{"formula": "slab model of the orthorhombic Pca21 Hf0.5Zr0.5O2 (010) surface (free-standing, 6 cation layers)", "case": "P ∥ c, alternating Hf/Zr planes, 2 HCl(ads)/27 Å² on each face", "xc": "HSE06 on r2SCAN+rVV10 geometries", "remark": "not checked against measurements; sensitive to the arrangement of H", "absolute difference in E_vac between the top and bottom surfaces [eV]": 0.01, "ionization energy shift with respect to the bare film (referenced to the bulk band edge, average of both faces) [eV]": 1.05}
{"formula": "M-phase (P21/c) HfO2 (-101) film with 8 layers of metal ions and vacuum on both sides", "case": "HF uptake: 3 per 35 Å² per face", "xc": "r2SCAN on r2SCAN+rVV10 geometries", "remark": "not checked against measurements; sensitive to the arrangement of H", "absolute difference in E_vac between the top and bottom surfaces [eV]": 0.00}
{"formula": "M-phase (P21/c) ZrO2 (001) film with 6 layers of metal ions and vacuum on both sides", "case": "H2O uptake: 1 per 27 Å² per face", "xc": "r2SCAN on r2SCAN+rVV10 geometries", "remark": "not checked against measurements; sensitive to the arrangement of H", "absolute difference in E_vac between the top and bottom surfaces [eV]": 0.00}
{"formula": "isolated slab of 6 cation layers cleaved from bulk rutile TiO2 (P42/mnm) along the (101) plane", "case": "2×1 supercell, 7 H2O adsorbed on each surface per 50 Å² cell", "xc": "LDA on r2SCAN+rVV10 geometries", "remark": "not checked against measurements; some molecules are loosely bound and turn easily; sensitive to the arrangement of H", "absolute difference in E_vac between the top and bottom surfaces [eV]": 0.11}
{"formula": "isolated ZnO(11-20) slab of 10 cation planes built from the P6_3mc wurtzite phase", "case": "NH3 uptake: 1 per 29 Å² per face", "xc": "r2SCAN on r2SCAN+rVV10 geometries", "remark": "not checked against measurements; sensitive to the arrangement of H", "absolute difference in E_vac between the top and bottom surfaces [eV]": 0.00}
{"formula": "a free-standing (0001) film of 8 cation layers cut from α (corundum, R-3c) Al2O3", "case": "indexed on a 4.8 × 4.8 × 13.0 Å cell, with 1 NH3 taken up on each face per 20 Å² cell", "xc": "r2SCAN+rVV10", "remark": "not checked against measurements; sensitive to the arrangement of H", "absolute difference in E_vac between the top and bottom surfaces [eV]": 0.00, "ionization energy shift with respect to the bare film (referenced to the bulk band edge, average of both faces) [eV]": -3.92}